Calculated properties

According to WC, YScCS [R3m] (remark: doubtful: it includes the strain energy of another functional's geometry) has a heat of formation of -1.46 eV per atom.
At the OFR2 level, BaAg₃In₄ [P4/mmm] shows a heat of formation of -0.25 eV per atom.
According to rMS-RPBEl, Cu2Au7 [P-31m] has a heat of formation of -0.02 eV per atom.
According to DFT (PBEsol), Sr₂TaO₄ [I4/mmm] has a heat of formation of -2.90 eV per atom.
At the PET-OMAD-S (machine-learned potential) level, ordered Ba₀.₂Ca₀.₈Se [C2/m] shows a heat of formation of -2.02 eV per atom.
According to hybrid DFT (HSE06), TaMo₂C [P6₃/mmc] (remark: doubtful: it includes the strain energy of another functional's geometry) has a heat of formation of -0.04 eV per atom.
According to SevenNet-0 (machine-learned potential), CoCuAgAl₂ [Cmcm] has a heat of formation of 0.12 eV per atom.
According to DFT (PBEsol), BaLaGe₂ [Cmcm] has a heat of formation of -0.76 eV per atom.
According to DFT (PBEsol), ordered AgCl₀.₅Br₀.₅ [I4̄2d] has a heat of formation of -0.39 eV per atom.
At the hybrid DFT (HSE06) level, Y6Bi3TeSe2 [C2/m] (remark: doubtful: it includes the strain energy of another functional's geometry) shows a heat of formation of -1.47 eV per atom.
At the DFT (PBEsol) level, Ti₆Ir₅ [Cmmm] shows a heat of formation of -0.74 eV per atom.
According to vdW-DF2, WMoSe₂Te₂ [C2/m] has a heat of formation of -0.24 eV per atom.
At the DFT-LDA level, YZrZn₂ [P4/mmm] (remark: doubtful: it includes the strain energy of another functional's geometry) shows a heat of formation of -0.29 eV per atom.
According to r2SCAN+D3(BJ)+SOC, W₃Mo₂Ge₂Si₈ [C2/m] has a heat of formation of -0.32 eV per atom.
At the r2SCAN+D3(BJ) level, SnReS₃Se [C2/m] shows a heat of formation of -0.29 eV per atom.
According to DFT (r2SCAN), Au₄Ag₂Li₃ [C2/m] has a heat of formation of -0.35 eV per atom.
At the DFT (r2SCAN) level, Ti4Mn2FePd [I-4m2] (remark: doubtful: it includes the strain energy of another functional's geometry) shows a heat of formation of -0.26 eV per atom.
According to DFT (PBEsol), Zr₄Pt₂NiPd [Pm] has a heat of formation of -0.83 eV per atom.
According to DFT (PBEsol), Ru₃Pt₅Al₈ [Pm3̄m] has a heat of formation of -0.90 eV per atom.
According to hybrid DFT (HSE06), ordered AlP₀.₈Sb₀.₂ [Cm] has a heat of formation of -0.61 eV per atom.
According to DFT-LDA, ordered Ga₀.₇₅Al₀.₂₅Se [P3m1] (remark: doubtful: it includes the strain energy of another functional's geometry) has a heat of formation of -0.58 eV per atom.
As measured, Al2Te3 (phase not stated) has a formation enthalpy of -78 kcal/mol (298 K, combustion microbomb calorimetry). At the DFT (PBEsol) level, dialuminum tritelluride [I4₁md] shows a heat of formation of -0.36 eV per atom.
At the DFT (r2SCAN) level, Hf2ZrIr9 [P4/mmm] shows a heat of formation of -0.83 eV per atom.
According to BEEF-vdW, Ag2InGaTe4 [I-42m] (remark: doubtful: it includes the strain energy of another functional's geometry) has a heat of formation of -0.25 eV per atom.